Computed values

We ran HSE06 on Mn on Zr's site in ZrO2 (space group Pca21) (remark: this charge state isn't settled) and found that its distance from the Mn atom to its nearest neighbour, O (charge +3) is 1.86 Å, its displacement of the Mn atom from the lattice site (charge +3) is 0.39 Å, its distance from the Mn atom to its nearest neighbour, O (charge +1) is 1.88 Å, its displacement of the Mn atom from the lattice site (charge +1) is 0.40 Å, its distance from the Mn atom to its nearest neighbour, O (charge 0) is 1.86 Å and its displacement of the Mn atom from the lattice site (charge 0) is 0.32 Å. We ran HSE06 on Mn on Ti's site in rutile TiO2 (space group P42/mnm) (remark: this charge state isn't settled) and found that its distance from the Mn atom to its nearest neighbour, O (charge +3) is 1.84 Å, its displacement of the Mn atom from the lattice site (charge +3) is 0.07 Å, its distance from the Mn atom to its nearest neighbour, O (charge +2) is 1.87 Å, its displacement of the Mn atom from the lattice site (charge +2) is 0.01 Å, its distance from the Mn atom to its nearest neighbour, O (charge 0) is 1.90 Å and its displacement of the Mn atom from the lattice site (charge 0) is 0.00 Å. When interstitial Mn in ZnInGaO4 (space group R3m) is calculated with r²SCAN, the distance from the Mn atom to its nearest neighbour, O (charge +2) is 2.08 Å.